Q: What does ωB97M-V//ωB97X-D3(BJ) give for the vapor-phase protolysis CpRh(CH2=CH2)2 + CH₃SH → Rh(C₂H₄)₂(CH₃S) + CpH?
A: The Eckart tunneling factor at the highest transition state (100 °C) is 1, the Eckart tunneling factor at the highest transition state (200 °C) is 1, the Eckart tunneling factor at the highest transition state (300 °C) is 1 and the Eckart tunneling factor at the highest transition state (400 °C) is 1.

Q: What does hybrid DFT (HSE06) give for indium-site iridium (IrIn) in bixbyite In₂O₃ in Ia3̄ (charge +2, spin 1, on the In site with 6 O at a mean 2.18 Å, about Ci symmetry, nucleus: In with 6 O at 2.10 to 2.41 Å, 3.39 Å from the atom with the most spin, mean of 2 alike) (remark: the isotropic part lacks core polarization)?
A: The principal ¹¹⁵In hyperfine value (smallest in size) is 31.8 MHz, the principal ¹¹⁵In hyperfine value (middle in size) is 33.4 MHz and the principal ¹¹⁵In hyperfine value (largest in size) is 44.8 MHz.

Task: estimate the r²SCAN+rVV10 result for a shorted capacitor of polar (Pca21) Hf0.5Zr0.5O2 (001) on Ti-ended TiN(111) and under Mo(110) (8 cation planes thick, ordered alloy, rock-salt TiN and bcc Mo strained to fit the film, abrupt single-domain model, polarization counted from cubic fluorite, polarized away from the top interface, at the interface that the polarization points away from) (remark: not checked against measurements; the film became distorted at an interface).
Answer: areal density of contacts from the film's Hf to the electrode's Mo 13.9 per nm², shortest length of contacts from the film's Hf to the electrode's Mo 2.93 Å and mean length of contacts from the film's Hf to the electrode's Mo 3.44 Å

Task: estimate the PBE0-D3(BJ)/SMD//B3LYP-D4 result for the HF₂⁻-mediated cleavage of the Si–N bond in the Si-rich SiN_x cluster Si(SiH₃)₃–NHSiH₃ in aqueous solution (3 further explicit waters, etchant at 1 mol/L, associative path) (remark: this method missed its lab check; the change with temperature is unreliable; ωB97M-V's Si-N barriers are far below those from measured etch rates).
Answer: log10 of the Eyring rate per bond in s⁻¹ (80 °C, 1 mol/L of etchant) 3.3